First-principles data

a-In–Ga–Zn–O with cation ratio In:Ga:Zn = 2:1:2, O atom (bonded to 2 In and 1 Zn at 1.87 to 2.08 Å), defect-free, melt-quenched sample 6 by r2SCAN with semicore states (remark: such values missed their lab check; a learned potential made the glass) -> nuclear quadrupole coupling constant C_Q of ¹⁷O 4.46 MHz
substrate-free ZrO2 film with a thickness of 6 cation layers, cut parallel to the (001) plane of the polar Pca21 crystal, c-axis polarization, (1×2) surface cell, passivated with 2 OH⁻ at the positive polar face and 2 H⁺ at the negative polar face, 1 La on Zr sites plus 1 F on O sites in a 53 Å² cell, dopants in the top cation layer at the negative polar face by r2SCAN+rVV10 (remark: not checked against measurements) -> average ECN of La 4.8, avg. bond length (La) 2.373 angstrom, ⟨q_Bader⟩ of La 2.20 e, mean F–cation coordination number 2, avg. bond length (F) 2.460 angstrom, ⟨q_Bader⟩ of F -0.79 e
zinc-blende ZnS, Li diffusing interstitially, path: the lowest for long-range travel, charge +1 by DFT-HSE06 (remark: not checked against measurements) -> migration energy 0.59 eV, volume of migration, defined as +∂E_m/∂p 1.3 Å³, biaxial strain sensitivity of the activation energy for migration, (001) plane, tension positive -5 meV/%, minimum strain derivative of the migration barrier over orientations, uniaxial stress along [110] (tensile strain positive) -10 meV/%, max. dE_m/dε over orientations (uniaxial stress ∥ [110], tensile ε > 0) 5 meV/%
wurtzite GaN (P63mc), Nb on Ga's site, charge 0, spin 1, about C3v symmetry, nucleus: Ga with 4 N at 1.94 to 1.97 Å, 3.09 Å from the atom with the most spin, mean of 3 alike by PBEsol on HSE06 geometries -> C_Q(⁶⁹Ga) -6.52 MHz, site spin magnetisation (Voronoi-cell integration) 0.018 electrons
amorphous ternary oxide containing indium and zinc in a mole ratio of 2 to 1, In atom (with a share of the trapped electrons; neighbours O at 2.11, 2.16, 2.23 and 2.54 Å; nearest metal In at 2.87 Å; 1.7 Å from the defect) at an O vacancy (charge 0; the missing O was bonded to 3 In; nearest metals In at 1.7 Å, In at 2.1 Å, In at 3.4 Å, In at 3.6 Å and In at 3.8 Å) by HSE06 on r2SCAN geometries (remark: such values missed their lab check, which had only other elements; a learned potential made the glass; it may ionize in a larger cell) -> C_Q(¹¹⁵In) -254 MHz, electric field gradient asymmetry parameter 0.35
Ge(111), with one H on each top Ge atom, band of the torsion of CH3 bonded to N (mixed with the skeletal bend at Hf bonded to Ge and three N; Hf-N stretch of N bonded to two C and Hf; 5 modes per cell) at the reacting site after the step Ge-H* + Hf(NMe2)4 → Ge-Hf(NMe2)3* + HNMe2, 1.2 nm² cell by r2SCAN+rVV10 (remark: not checked against measurements; the product may have lower forms) -> absolute IR intensity A per cell (E-field perpendicular to the surface) 8.9 km/mol
solid C6H14S2Te (SMILES CC(C)S[Te]SC(C)C), molecular crystal, space group P-1, 2 formula units per primitive cell by r2SCAN-D4//rev-vdW-DF2 (remark: the same calculation in rev-vdW-DF2 missed its lab check on differences between like compounds) -> static sublimation energy without vibrational contributions 90.8 kJ/mol, Δ_subH at 298 K 86.5 kJ/mol, static sublimation energy (D4 dispersion term only) 53.0 kJ/mol
the reaction MoOCl4(g) + 7/3 SiH3CH3(g) → MoSi2(s) + 1/3 SiCl3CH3(g) + CO(g) + 3 H2(g) + CH4(g) + 3 HCl(g) by ωB97M(2) with measured sublimation enthalpies and rev-vdW-DF2's formation energy of the solid (remark: the same calculation in ωB97M-V missed its lab check) -> ΔH_r at 298 K -1.28 eV
isolated Cu adatom at the B-type step (triangular microfacet) on Re(0001) by RPBE (remark: the same calculation in r2SCAN+rVV10 missed its lab check on barriers) -> E_a for hopping on the upper terrace 0.138 eV, diffusion barrier for hopping along the lower step edge 0.389 eV, step-descent barrier by hopping, from the upper step edge 0.249 eV, excess energy of the hop-down transition state over the terrace-hop transition state 0.171 eV
gas-phase conversion of Sn(CH3)4 to Sn(CH3)3Cl via protonolysis by HCl with release of CH4 by PW6B95-D3(BJ)//ωB97X-D3(BJ) (remark: the same calculation in ωB97M-V missed its lab check on activation energies) -> ΔH‡ (298 K, singlet path, vs. separated reactants) 80.2 kJ/mol
rutile TiO2 (P42/mnm), Al on Ti's site next to interstitial H, charge 0, atom: O with 2 Ti at 1.89 to 1.96 Å and 1 Al at 1.91 Å, 1.9 Å from the defect by DFT-r2SCAN -> ground-state Bader charge of O -1.27 e, defect-induced change in the Bader charge on oxygen -0.10 e
aqueous cleavage of the Si-O bond of SiF3-OAl(OH)3⁻ (a cluster model of a silicate of Al) by water (helped by H3PO4), 3 additional explicit water molecules, 1 M etchant, associative pathway, not the lowest path found by ωB97M-V/SMD//B3LYP-D4 (remark: this method missed its lab check; the metal has fewer neighbors than in many solids, so may react far more easily than its film; the metal may hold too few waters; forms with a further bridge, which can be much lower, were left out) -> Gibbs free energy barrier at 25 °C (largest rise from the reactants or any preceding minimum) 45.9 kJ/mol
reconstructed clean β-Si3N4(0001), one impact of a neutral 25 eV Br atom, incident at 90° to the surface plane, undeflected path 1.78 Å from N and 0.46 Å from Si, respectively 0.8 and 1.9 Å beneath the highest host atom, depth positive below that atom, target temperature 0 K by r2SCAN molecular dynamics (remark: one trajectory, not a mean) -> kinetic energy of the target slab 1.2 fs into the simulation 0.00 eV, kinetic energy of the target slab 9.2 fs into the simulation 0.01 eV, kinetic energy of the target slab 17.2 fs into the simulation 0.07 eV, kinetic energy of the target slab 25.2 fs into the simulation 0.24 eV, kinetic energy of the target slab 34.8 fs into the simulation 2.10 eV, kinetic energy of the target slab 37.4 fs into the simulation 4.17 eV
monoclinic HfO2(010) between W(110) electrodes with 5.6 more O per nm², W atom (bonded to 10 W at 2.59 to 3.18 Å, 1 Si at 2.68 Å and 1 Hf at 3.34 Å; bonded to the added Si; in the electrode's outer plane) at Si on Hf's site (2.0 Å into the monoclinic HfO2(010) from the electrode's outer plane) in a stack by r2SCAN ΔSCF (remark: atoms' shifts narrowly missed their lab check; one small model of the interface; includes a wider rearrangement of the stack) -> W 4f core-level shift (CLS) referenced to the same atom in the defect-free cell -0.58 eV
Ag(100) + 24.1 F/nm² (adsorbed on the bare surface), reaction 1/2 F2(g) → F(surface), A = 1.33 nm² per surface cell by rev-vdW-DF2//r2SCAN+rVV10 (remark: r2SCAN+rVV10 missed its lab check; a rebuilt layer, which a real surface needn't reach) -> mean energy of reaction for building up this coverage from zero -2.25 eV, average ΔE of reaction over the coverage range from 18.1 per nm² to the present coverage -2.13 eV
Al8SbAs7 (F-43m), interstitial F atom (F_i), alloy with an ordered atomic arrangement by DFT-r2SCAN -> shortest F–Al bond length, q = +1 1.75 angstrom
amorphous ternary oxide containing gallium and zinc in a mole ratio of 1 to 2, Ga atom (bonded to 4 O; 3.71 Å from the defect) at interstitial H (charge -1; as H on metal; nearest metals Zn at 1.7 Å, Ga at 1.7 Å, Ga at 2.7 Å, Zn at 2.8 Å and Zn at 3.1 Å) by DFT-r2SCAN (remark: not checked against measurements; a learned potential made the glass; usually not the lowest form at this charge; without the cell's charged background, about 0.2 eV higher per unit of positive charge; with the core hole its sign may differ) -> initial-state contribution to the Ga 1s binding energy shift from the average over Ga atoms in the defect-free film -0.07 eV, defect-induced initial-state shift in the Ga 1s binding energy of the same atom -0.07 eV
OH-terminated bixbyite In2O3(111) with a bridging OH density of 3.4 nm⁻², C atom (in C4H10Ga; bonded to 2 H, C and Ga; C-C 1.53 Å, C-Ga 1.97 Å) of the adsorbed product of the step O-H* + GaEt3 → O-GaEt2* + C2H6, surface coverage 0.56 nm⁻² by HSE06 ΔSCF on r2SCAN+rVV10 geometries (remark: not checked against measurements; the product may have lower forms) -> C 1s XPS binding-energy shift relative to C bonded to 2 H, C and Ga in gas-phase TEG -1.74 eV
MoC (P-6m2), Be migration by the vacancy mechanism, on Mo's site, paired with a vacancy of Mo, rich limits set by the pure elements or spontaneous vacancies, ignoring other compounds by PBEsol on r2SCAN geometries (remark: the same calculation in r2SCAN missed its lab check; diffusion in real samples may be far faster) -> activation energy of diffusion with equilibrium vacancies, Mo-rich 8.54 eV, activation energy of diffusion with equilibrium vacancies, C-rich 8.09 eV
InP, O-Si pair (O_P–Si_In), charge 0, Cs symmetry, local vibrational mode: the 4th highest of 8 by DFT-r2SCAN (remark: may lie within the host's longitudinal optical band) -> Δω_harm (¹⁶O → ¹⁸O at the defect O) -2.2 cm^-1, ²⁸Si→³⁰Si isotope shift of the harmonic frequency for the defect's Si atom -3.4 cm^-1
reconstructed amorphous SiO2 with F, one impact of a neutral 50 eV Ar atom, θ = 0°, impact parameters 0.81 Å to the topmost F and 1.47 Å to Si 1.3 Å below the top, T = 0 K, depth z positive into the slab from the highest host atom, z < 0 above it by r2SCAN molecular dynamics (remark: the total energy wasn't well conserved; one trajectory, not a mean; a learned potential made the glass) -> projectile kinetic energy E_k at time 24.6 fs 24.58 eV, projectile kinetic energy E_k at time 31.2 fs 24.63 eV, projectile kinetic energy E_k at time 67.4 fs 17.23 eV, projectile kinetic energy E_k at time 187.8 fs 2.93 eV, projectile kinetic energy E_k at time 421.1 fs 0.06 eV, projectile kinetic energy E_k at time 670.5 fs 0.17 eV
Ta-O bond breaking by F⁻(aq) in Ta2O5 modeled as a TaO(OH)2-OTaO(OH)2 cluster, 1 M etchant, 2 more waters treated explicitly, bond from the metal to the incoming group forms first by PBE0-D3(BJ)/SMD//B3LYP-D4 (remark: this method missed its lab check; includes the metal's uptake of water; the metal may hold too few waters; forms with a further bridge, which can be much lower, were left out) -> ΔG_RC relative to isolated reactants (T = 25 °C) -47.5 kJ/mol, ΔG‡(TS1) vs. separated reactants (Ta–F formation, 25 °C) -27.1 kJ/mol, Gibbs energy with respect to the infinitely separated reactants of the intermediate with the bond intact and a new group other than water coordinated to the metal at 25 °C -76.1 kJ/mol, relative Gibbs energy of the post-reaction complex (25 °C, separated reactants as zero) -42.2 kJ/mol
Ge(OH)3–OGe(OH)3 + H3O⁺(aq) (Ge–O acid hydrolysis, GeO2 cluster model), 6 additional explicit H₂O, etchant at 1 mol L⁻¹, associative reaction path by r2SCAN-D4/SMD//B3LYP-D4 (remark: this method missed its lab check; probably too high, as the hydronium must stay beside the bond) -> Gibbs free energy barrier at 25 °C (largest rise from the reactants or any preceding minimum) 34.3 kJ/mol, log10 of the per-bond transition state theory rate in s⁻¹ at 25 °C in 1 M etchant 6.8
gas-phase dissociation RhCp(CO)(thf) → RhCp(CO) + THF, thf: tetrahydrofuran by PBE0-D3(BJ)//ωB97X-D3(BJ) (remark: not checked against measurements; a ground state's spin is unsure) -> bond dissociation energy at 0 K 0.95 eV
H_O (one H on an O site) in amorphous In-Hf-Zn oxide with In:Hf:Zn = 3:1:2 by HISS (remark: a learned potential made the glass; not checked against measurements) -> site-to-site standard deviation of the H incorporation energy into the vacancy from H2 gas, per H, q = 0 (empty) and q = +1 (filled), E_F at the CBM 0.61 eV, site-to-site standard deviation of the H incorporation energy into the vacancy from H2 gas, per H, q = +2 (empty) and q = +1 (filled), E_F at the CBM 0.36 eV
O diffusion along the (10-11)[1-210] symmetric tilt grain boundary in hcp Ti by DFT-PBEsol (remark: the same calculation in r2SCAN missed its lab check) -> Q ∥ [1-210] (incl. any defect formation) 1.89 eV, Q ∥ [10-1-2] (incl. any defect formation) 2.08 eV, minimum activation energy over directions, referenced to bulk diffusion -0.31 eV, activation energy in the easiest direction minus the bulk value, plus the segregation energy -0.36 eV
clean wz-ZnO(10-10) surface, ordered monolayer of the carboxylic acid C5H10O2 (R-COOH → RCOO* + H*, R = butyl, H* on a surface anion), coverage 2.98 molecules nm⁻², 1 per surface cell by rev-vdW-DF2 (remark: this kind of calculation missed its lab check) -> film thickness from the topmost atom of the uncoated substrate to the topmost atom of the monolayer, ignoring hydrogen 4.9 angstrom
adsorbate-free Ta (110) facet, surface Ta atom (bonded to H and 10 Ta, and to Si of the adsorbate; 0.1 Å above the adsorbate-free surface's top heavy atom; one of 2 alike) beside the adsorbed product of the step SiH2Cl2 → SiH2Cl* + Cl*, surface coverage 0.81 nm⁻² by r2SCAN ΔSCF on r2SCAN+rVV10 geometries (remark: its lab check passed, but had no case like this; the product may have lower forms) -> Ta 4f7/2 core-level binding energy relative to E_F (calibrated against one experimental peak) 21.84 eV, Ta 4f7/2 core-level shift with respect to the substrate line 0.27 eV, initial-state contribution to the Ta 4f7/2 core-level shift relative to the substrate peak 0.31 eV, final-state component of the Ta 4f7/2 CLS (referenced to the substrate line) -0.04 eV
unpassivated InAs(110) surface, reaction ZnEt2 → ZnEt* + Et* (dissociative adsorption), lateral cell area of 1.57 nm² by r2SCAN+rVV10 (remark: this method missed its lab check on barriers) -> forward reaction barrier from the adsorbed state 0.32 eV, saddle-point energy relative to the separated reactants -0.69 eV, ΔE‡_rev 0.52 eV, energetic span of the reaction path (largest rise from any state to a later one) 0.32 eV
a C vacancy near the interface of SiO2 on 4H-SiC(1-100), 0.2 Å into the 4H-SiC from interface 1, at a site bonded to 1 O + 3 Si by DFT-HSE06 (remark: one site in one model; the defect moves or rebonds away from this site; its rebonding leaves an atom further out short of a bond; this method missed its lab check) -> 29Si isotropic hyperfine interaction at the main spin-bearing atom, charge state -1 -94.7 MHz
AlN, Si-vacancy pair (Si_Al–V_Al), +1 charge state, S = 3/2, symmetry close to C1 by r2SCAN on HSE06 geometries (remark: the ground state is unsure) -> total spin population on the Al atoms 0.01 electrons, total spin population on the N atoms 2.99 electrons, total spin population on the Si atoms 0.00 electrons
substitutional F on the O site in amorphous In-Zn-O (In:Zn = 1:3), on a fourfold-coordinated O site with Zn (1.98, 2.03, 2.04 Å) and In (2.06 Å) neighbors in the pristine host by DFT-r2SCAN (remark: a learned potential made the glass; not checked against measurements; one site in one model) -> Fermi level, counted upwards from the conduction band minimum, at which the ion takes two electrons and parts into a neutral O vacancy and a distant ion (charge +1) 1.07 eV